Computed values

DFT (r2SCAN) run on H-decorated O vacancy near the interface of amorphous HfO2 on amorphous InGaZn4O7, a-InGaZn4O7 side of interface 2, d = 0.9 Å (remark: one site in one model; a nearby site is lower; a lower state of another sort isn't counted; a lower structure may be missing; the passivant doesn't stay bonded at the defect; includes a wider rearrangement of the stack; not checked against measurements) finished: Eb (positive if bound) vs. interstitial H 5.8 Å into amorphous InGaZn4O7, EF at the valence band maximum of amorphous InGaZn4O7 = 1.09 eV